1. epsilon-indium monoselenide, two-dimensional (2D) nanosheet, 2 layers: LDA (remark: doubtful) hole conductivity effective mass (directional harmonic mean) 2.143 m_e
2. monoclinic Y4In4AlGaN10 (space group P2/m, monoclinic): PBEsol hole conductivity effective mass (directional harmonic mean) 0.661 m_e, mixing energy relative to Y2In2AlN5 and Y2In2GaN5 in the R-3m structure -0.133 meV per atom
3. tetragonal Cs4NaLiSb2Cl12 (space group I4/mmm, tetragonal): PBE+rVV10L hole conductivity effective mass (directional harmonic mean) 0.344 m_e
4. monoclinic Hf3SnGe2Si2O16 (space group C2, monoclinic): PBEsol (remark: doubtful) hole conductivity effective mass (directional harmonic mean) 1.465 m_e
5. orthorhombic ScInN2 (space group Pmmn, orthorhombic): PBE hole conductivity effective mass (directional harmonic mean) 0.565 m_e
6. monoclinic Sc3Al2InN6 (space group Cm, monoclinic): vdW-DF-cx hole conductivity effective mass (directional harmonic mean) 0.583 m_e
7. cubic Cu3AgCl4 (space group P-43m, cubic): GFN1-xTB (tight binding) (remark: doubtful) hole conductivity effective mass (directional harmonic mean) 2.889 m_e
8. cubic K4BrCl3 (space group Im-3m, cubic): revPBE hole conductivity effective mass (directional harmonic mean) 1.187 m_e
9. tetragonal Al5P2As3 (space group I-4m2, tetragonal): PBEsol hole conductivity effective mass (directional harmonic mean) 0.296 m_e, VRH shear modulus G 41.78 GPa, VRH-averaged elastic modulus E 106.3 GPa, elastic tensor component C11 142.3 GPa, elastic tensor component C12 32.97 GPa
10. monoclinic ScTaO4 (scandium tantalate) (space group Pc, monoclinic): PBE hole conductivity effective mass (directional harmonic mean) 2.622 m_e
11. monoclinic MgSiO3 (magnesium metasilicate) (space group C2/m, monoclinic): PBEsol hole conductivity effective mass (directional harmonic mean) 2.485 m_e, VRH shear modulus G 84.69 GPa, VRH-averaged elastic modulus E 210.5 GPa, highest Γ-point phonon frequency of the simulation cell 1026 cm⁻¹, polycrystalline Poisson's ratio ν (Hill average) 0.243, aggregate compressional wave velocity VP 8.661 km/s [experimental value: MgSiO3 (enstatite, orthorhombic pyroxene): shear modulus = 75.7 GPa (298 K, isotropic average); MgSiO3 (orthorhombic): Poisson's ratio = 0.216 (single crystal, 298 K, Hill average from single-crystal elastic constants, Brillouin scattering); MgSiO3 (perovskite, Pnma): longitudinal speed of sound = 10.88 km/s (298 K); MgSiO3 (phase not stated): Young's modulus = 90 GPa (ceramic)]
12. tetragonal MgZnSe2 (space group P-4m2, tetragonal): WC hole conductivity effective mass (directional harmonic mean) 0.336 m_e, mixing energy relative to ZnSe and MgSe in the F-43m structure 17.13 meV per atom
13. monoclinic Sn2Ge2SeS2Te (space group Pm, monoclinic): LDA (remark: doubtful: the gap is so narrow that the bands may be inverted) hole conductivity effective mass (directional harmonic mean) 0.300 m_e
14. monoclinic MgCdZn4O6 (space group Cm, monoclinic): PBE hole conductivity effective mass (directional harmonic mean) 0.529 m_e, mixing energy relative to MgZn2O3 and CdZn2O3 in the Cm structure -0.806 meV per atom
15. YScTaNbO8 (space group P2): PBEsol hole conductivity effective mass (directional harmonic mean) 1.984 m_e, mixing energy relative to YScTa2O8 and YScNb2O8 in the P2 structure 1.306 meV per atom
16. monoclinic Rb2Mg8YLuSb8 (space group C2/m, monoclinic): PBE (remark: doubtful: the gap is so narrow that the bands may be inverted) hole conductivity effective mass (directional harmonic mean) 0.192 m_e